{"compound": "trigonal Sb4Se4BrCl3", "space_group": "P3m1", "system": "ε_[1-100] = -3.6%, uniaxial", "method": "MACE-MPA-0+D3(BJ) (machine-learned potential)", "remark": "without LO-TO splitting", "maximum zone-center phonon frequency (no LO-TO splitting) [1/cm]": 219}
{"compound": "hexagonal MgScRu", "space_group": "P-62m", "method": "DFT-HSE06", "calculated band gap [eV]": 0.00}
{"compound": "tetragonal Fr2MoOI5", "space_group": "I4mm", "method": "DFT-r2SCAN", "remark": "not the ground state; without LO-TO splitting", "maximum zone-center phonon frequency (no LO-TO splitting) [1/cm]": 985}
{"compound": "Cs4SnPb3Sb4", "space_group": "P3m1", "method": "PET-MAD-S 1.6 (machine-learned potential)", "Hill-averaged shear modulus GH [GPa]": 11.04, "Young's modulus (Voigt–Reuss–Hill average) [GPa]": 28.00, "elastic stiffness c11 [GPa]": 40.11, "elastic stiffness c12 [GPa]": 10.79, "elastic stiffness c13 [GPa]": 14.51, "elastic stiffness c33 [GPa]": 24.46}
{"compound": "tetragonal BaSrZr2O6", "space_group": "I-42m", "method": "DFT-r2SCAN", "mass per unit volume [g/cm3]": 5.809, "average nearest-neighbour interatomic distance [Å]": 2.223, "unit cell dimension a [Å]": 5.851, "lattice parameter c [Å]": 8.408, "average nearest-neighbor distance around Ba (CN = 12) [Å]": 2.953, "average nearest-neighbor distance around Sr (CN = 12) [Å]": 2.945}
{"compound": "rhombohedral Ta2TiNb3", "space_group": "R-3m", "method": "DFT-HSE06", "volume per atom [A^3/atom]": 18.0}
{"compound": "Fe8B3C", "space_group": "P422", "method": "DFT-PBEsol", "E_form [eV atom⁻¹]": -0.23}
{"compound": "MoZn4", "space_group": "Im-3m", "method": "DFT-r2SCAN", "E_form [eV atom⁻¹]": 0.63}